First-principles data

Formula  Space group  System  Method  Remark  Result  experimental value
Ta3N5  Cmcm  -  HSE  -  theoretical minimum vertical gap between the valence and conduction bands 2.49 eV; theoretical energy gap including spin-orbit interaction 2.28 eV; crystallographic density Dx 10.00 g/cc; decomposition energy (negative if stable) -94 meV per atom  density = 9.85 g/cm³
CuAlTeSe  Cc, No. 9  -  r²SCAN  -  modulus of elasticity in shear 29 GPa; E 76 GPa  -
Hf2Al3  Fdd2, No. 43  -  the Boltzmann equation for a metal (r²SCAN, scaled by Ziman's formula, with PBEsol's spin-orbit correction)  -  electrical resistivity due to phonon scattering at 77 K in the Ziman approximation, using r2SCAN with any correction for spin-orbit interaction 5.18 μΩ-cm  -
Sr2SnBi2  Immm, No. 71  -  r²SCAN+rVV10  -  volume 34.3 Å³/atom  -
Ti2MoTl  P4/mmm, No. 123  -  r²SCAN  -  bulk modulus K 136 GPa  -
DyMg5Bi4  P-3m1, No. 164  -  Meep, on r²SCAN  -  extinction ratio of the wire grid at 193 nm 9.2 dB; pass-axis transmittance of the wire grid at 193 nm 28 %  -
SrSiN2  P21/c  -  BSE on r²SCAN  -  linear dichroism at the N 1s absorption edge 1.56 Mb; E_CBM − E_peak for the first N K-edge XANES peak (BSE) 1.0 eV  -
Pt2AuZn4  R-3m, No. 166  -  r²SCAN  -  bulk modulus K 142 GPa  -
HfSnO4  P2/c  -  HSE  -  theoretical band gap Eg 5.20 eV  -
CaV2O6  C2/m  -  r²SCAN+U  -  volume 14.2 Å³/atom  -
Cs2Hg3I8  Cm  -  r²SCAN+rVV10  -  modulus of elasticity in shear 5 GPa; E 12 GPa  -
CaAg6Ge2  P-3m1  start: r²SCAN  G0W0 from r²SCAN  -  G0W0 electron lifetime at 2 eV 9.4 fs; G0W0 electron inelastic mean free path at 2 eV 5.9 nm; G0W0 quasiparticle lifetime of holes 2 eV below the Fermi level 5.9 fs; G0W0 hole inelastic mean free path at 2 eV 4.0 nm; G0W0 electron inelastic mean free path at 5 eV 1.3 nm  -
KDyTe2  R-3m  -  r²SCAN  -  optical dielectric constant calculated with r2SCAN 5.92  -
ZnInAsS  R3m, No. 160  -  r²SCAN+rVV10  -  magnetic moment per atom 0.00 μB per atom  -
Li3BiO4  P2/c, No. 13  -  HSE  -  theoretical minimum vertical gap between the valence and conduction bands 3.30 eV  -
TlErS2  R-3m, No. 166  -  DD-RSH-CAM  4f levels left out  theoretical band gap Eg 2.18 eV  -